Simulation summary

Compound  Space group  Case  Method  Remark  Result
the reactant complex of the gas-phase silylation TaF5 + SiH2Cl2 → Ta(SiHCl2)F4 + HF  -  singlet  PBE0-D3(BJ)//ωB97X-D3(BJ)  not checked against measurements  enthalpy at 298 K relative to the separated reactants -25.2 kJ/mol
2H-MoS2 (P63/mmc) substitutionally doped with vanadium to 7.7×10²⁰ cm⁻³ (4.17% of the molybdenum sites)  -  bulk layered host at its undoped r2SCAN+rVV10 lattice constants, regularly spaced neutral dopants, without spin-orbit effects  LAK on r²SCAN+rVV10 geometries  not checked against measurements  Fermi level below the valence band edge (undoped host with as many holes in rigid bands) 0.386 eV; density of states at the Fermi level (undoped host with as many holes in rigid bands) 3.3e+21 per eV per cm³
copper  Fm-3m, no. 225  B interstitial defect (B_i), energetically favored site, boron surrounded by 6 Cu, supplied by B2H6 decomposition giving off H2  RPBE on rescaled r²SCAN geometries  the same calculation in r2SCAN missed its lab check on heats of solution  solution energy (without zero-point energy) 1.76 eV; solution energy (with zero-point energy from r2SCAN) 1.44 eV
gaseous Hf(SH)  -  name: (sulfanyl)hafnium  binary-encounter-Bethe (BEB) theory on Hartree-Fock orbitals with an ωB97M-V threshold  not checked against measurements; its ionization threshold is unsure; Hartree-Fock's electronic state may differ from DFT's  total electron-impact ionization cross section at 50 eV 10.3 Å²; total electron-impact ionization cross section at 70 eV 9.98 Å²; total electron-impact ionization cross section at 100 eV 9.10 Å²; total electron-impact ionization cross section at 200 eV 6.66 Å²; total electron-impact ionization cross section at 500 eV 3.70 Å²; total electron-impact ionization cross section at 1000 eV 2.20 Å²
Cu at the coincidence-site interface joining Ru(0001) to TiN(001)  -  areal solute density 1/1.01 nm⁻², commensurate 16:11 surface cells, θ = 4.3°, ε(TiN) = 3.1%, -0.2%  r²SCAN  not checked against measurements; an idealized interface, with no sites tried inside the TiN  segregation energy from a substitutional site in bulk Ru (negative if bound) (most stable site) -1.31 eV
yttrium-doped wurtzite Al0.67Sc0.33N (8.33% of cation sites)  -  biaxially strained (+3%) (0001) film, single Al28Sc16Y4N48 SQS, coherent polarization reversal through the layered hexagonal phase  HSE06 on r²SCAN+rVV10 geometries  not checked against measurements  switching barrier 75.1 meV per formula unit
the gas-phase dissociative electron attachment e⁻ + PH2F → PH2⁻ + F  -  -  PBE0-D3(BJ)//ωB97X-D3(BJ)  not checked against measurements  thermochemical threshold energy at 0 K 3.44 eV
an isolated pair of neutral Mn and Ge atoms  -  lowest electronic state found, head-on collision, by centre-of-mass energy  scalar-relativistic r²SCAN  not checked against measurements  distance of closest approach (at 1 eV) 1.758 Å; distance of closest approach (at 3 eV) 1.663 Å; distance of closest approach (at 10 eV) 1.481 Å; distance of closest approach (at 30 eV) 1.256 Å; distance of closest approach (at 100 eV) 0.997 Å; distance of closest approach (at 300 eV) 0.767 Å
a-InGaZnO4 (low density, 5.53 g/cc)  -  O atom (bonded to 1 In, 1 Ga and 1 Zn; 3.38 Å from the defect) at interstitial H (charge +1; as a hydroxyl; nearest metals Ga at 2.3 Å, Zn at 2.6 Å, Zn at 2.7 Å, Ga at 2.9 Å and In at 3.1 Å)  LAK on r²SCAN geometries  such values missed their lab check; a learned potential made the glass  quadrupole coupling C_Q of ¹⁷O 4.11 MHz
amorphous multicomponent oxide with In, Ga and Zn cations in a mole ratio of 3:2:1  -  O vacancy (charge +1; the missing O was bonded to 2 In and 2 Ga; nearest metals In at 2.1 Å, Ga at 2.3 Å, In at 2.3 Å, Ga at 2.4 Å and In at 3.0 Å)  HSE06 on r²SCAN geometries  not checked against measurements; a learned potential made the glass; it may ionize in a larger cell; this form is never the stable one in HSE06  standard deviation of the whole ESR pattern from In, Ga and H hyperfine splittings 398.1 mT; standard deviation of the whole ESR pattern from In, Ga and H hyperfine splittings (without the nucleus that adds most) 50.8 mT; participation ratio of the spin (as a share of a cell of about 170 atoms) 0.055
o-hafnium oxide  Pca21, no. 29  P interstitial defect (P_i)  DD-RSH-CAM  -  distance from the P atom to its nearest neighbour, O (charge +5) 1.67 Å; distance from the P atom to its nearest neighbour, O (charge +3) 1.55 Å; distance from the P atom to its nearest neighbour, O (charge +1) 1.61 Å; distance from the P atom to its nearest neighbour, O (charge -1) 1.68 Å; distance from the P atom to its nearest neighbour, Hf (charge -3) 2.38 Å
gas-phase silylation Pt(CH3)2(cod) + Si2H6 → Pt(SiH3)(CH3)(cod) + SiH3CH3  -  cod: 1,5-cyclooctadiene  ωB97M-V//ωB97X-D3(BJ)  not checked against measurements  transition-state enthalpy at 298 K (relative to the separated reactants, singlet path, step 1 of 2) 67.8 kJ/mol